Computed values

At the r2SCAN+rVV10//rev-vdW-DF2 level, the reaction RhCp(CO)2* + H* → Rh(CO)2* + CpH* on Rh(111) precovered with 12.7 H per nm² (1.57 nm² cell) (remark: the same calculation in rev-vdW-DF2 missed its lab check on clean surfaces' barriers; the barrier may be too high, as the path starts above the reactants' lowest state; the clean surface's value is doubtful; no saddle was found on the path; the slab's lower magnetic state isn't used; the clean surface's cell may differ in width) shows a ΔE_max of the proposed path (covered − clean surface, gas-phase reference) of 2.96 eV.
According to rev-vdW-DF2, the surface reaction RuO2_ads → RuO_ads + O_ads on Ru(0001) with 15.7 × 10¹⁴ cm⁻² of preadsorbed Si (1.02 nm² cell) (remark: this method missed its lab check on clean surfaces' barriers; the layer is metastable; the clean surface was searched harder than the layer; no saddle was found on the path) has a ΔE_max of the proposed path (covered − clean surface, gas-phase reference) of -1.43 eV.
According to r2SCAN+rVV10//rev-vdW-DF2, the surface reaction BH3_ads → BH2_ads + H_ads on Ir(111) with 7.8 × 10¹⁴ cm⁻² of preadsorbed F (1.03 nm² cell) (remark: the same calculation in rev-vdW-DF2 missed its lab check on clean surfaces' barriers; no saddle was found on the path; the clean surface's value is doubtful) has a ΔE_max of the proposed path (covered − clean surface, gas-phase reference) of 0.15 eV.
At the RPBE//rev-vdW-DF2 level, MoO2* dissociation to MoO* + O* over Si-precovered, Si-terminated tetragonal MoSi2(112) (16.9 adatoms/nm²) (1.24 nm² cell) (remark: the layer has a lower arrangement that the search missed; the barrier may be far too high, as the path may not begin at the reactant's lowest pose; the surface itself rearranges; counts from the reactant's rearranged layer; the clean surface was searched harder than the layer; no saddle was found on the path) shows a ΔE_max of the proposed path (covered − clean surface, gas-phase reference) of 0.20 eV.